Computed values

crystal, functional, remark, result
"P6₃mc CdSe(0001)A/Pnma Ca₂Si(100), coincidence cell 3", r2SCAN+rVV10 with HSE06 band edges, -, valence offset (film less substrate) -1.18 eV; conduction offset (film less substrate) -0.398 eV
interface between BiLa and a-Al₂O₃, r²SCAN, a learned potential made the glass, work function of the parted electrode 2.67 eV; unrelaxed work of separation 1.83 J/m²